{"compound": "CsAg7Bi8F32", "space_group": "I4/mmm, No. 139", "method": "PBEsol", "magnetization M [Bohr magnetons per atom]": 0.00}
{"compound": "Cs2SnTe4", "space_group": "C2/m, No. 12", "method": "r²SCAN+rVV10", "magnetization M [Bohr magnetons per atom]": 0.00}
{"compound": "Cu16Al16Si4O41", "space_group": "P1, No. 1", "method": "r²SCAN+U+rVV10", "remark": "the magnetic order is undecided", "magnetization M [Bohr magnetons per atom]": 0.03}
{"compound": "Ni8O7", "space_group": "Fm-3m, No. 225", "method": "r2SCAN", "magnetization M [Bohr magnetons per atom]": 0.00}